Calculated properties

The band of the skeletal bend at N bonded to two C and Hf (mixed with the skeletal bend at Hf bonded to three N and Si; 3 modes per cell) at the reacting site after the step Si-H* + Hf(NEtMe)4 → Si-Hf(NEtMe)3* + HNEtMe on Si(111) with each topmost Si atom capped by a single H (lateral cell size 1.2 nm²) was studied in r2SCAN+rVV10 (remark: the product may have lower forms), where its share of the named motion in the band equals 46 %. The band of the bend of NH bonded to C and Hf (mixed with the skeletal bend at OH bonded to two Hf; the lower in wavenumber of 2 such; one mode per cell) at the reacting site after the step OH* + aniline → NHPh* + H2O on hydroxylated monoclinic HfO2(-111), with 2.3 terminal OH and 2.3 bridging OH per nm² (1.3 nm² cell) was studied in r2SCAN+rVV10 (remark: the product may have lower forms; less sure, as it couples to atoms that were held), where its share of the named motion in the band equals 52 %. Within r2SCAN+rVV10, the band of the torsion of OH bonded to Si (mixed with the C-C stretch of CH3 bonded to C; the higher in wavenumber of 2 such; one mode per cell) at the reacting site after the step O-H* + Hf(NEtMe)4 → O-Hf(NEtMe)3* + HNEtMe on SiO2 (amorphous, surface OH: 4.1 nm⁻²) (lateral cell size 1.5 nm²) (remark: one small patch, and a learned potential made the glass; the product may have lower forms) is found to have a share of the named motion in the band of 61 %. The band of the Mo-Cl stretch of Cl bonded to Mo (2 modes per cell) at the reacting site after the step O-H* + MoCl5 → O-MoCl4* + HCl on hydroxylated α-Al2O3(0001) surface with 15.3 bridging OH groups per nm² (lateral cell size 1.4 nm²) was studied in r2SCAN+rVV10 (remark: the product may have lower forms; less sure, as it couples to atoms that were held), where its share of the named motion in the band equals 58 %. The band of the twist of NH2 bonded to two Si (mixed with the Mo-N stretch of N bonded to Mo and Si; the higher in wavenumber of 2 such; one mode per cell) at the reacting site after the step N-MoF5* + NH3 → N-MoF4(NH2)* + HF (earlier: MoF6 binds at N-H and loses F as HF; one surface proton had also moved) on β-Si3N4(0001) with 6.0 NH2/nm² and 6.0 NH/nm² (lateral cell size 1.5 nm²) was studied in r2SCAN+rVV10 (remark: the product may have lower forms), where its share of the named motion in the band equals 58 %.